| Compound | Space group | Theory | Volume-specific absorption cross-section σ_abs/V of a small sphere in H₂O (400–700 nm) [μm²/μm³] | Volume-specific absorption cross-section σ_abs/V of a small sphere in H₂O (700–1350 nm) [μm²/μm³] |
|---|---|---|---|---|
| ruthenium platinum phosphide RuPtP | Pnma | DFT-r2SCAN | 15 | 5.9 |
| Y3Ag2Sn | Cmmm | DFT-r2SCAN | 19 | 7.9 |